At the HSE06 on r2SCAN geometries level, C2/m β-Ga2O3 with 2.5% Hf substitution on the Ga sublattice (9.5×10²⁰ dopants/cm³) (periodic supercell, dopant charge state q = 0, site next to 6 O, undoped r2SCAN cell parameters, SOC not included) (remark: not checked against measurements) shows a mean energy of the second-lowest Hf d level in the conduction band (above the valence band edge) of 7.20 eV, a bottom of the second-lowest Hf d level in the conduction band (above the valence band edge) of 7.11 eV, a top of the second-lowest Hf d level in the conduction band (above the valence band edge) of 7.29 eV, a filling of the second-lowest Hf d level in the conduction band of 0.0 % and a share on Hf of the second-lowest Hf d level in the conduction band of 49 %.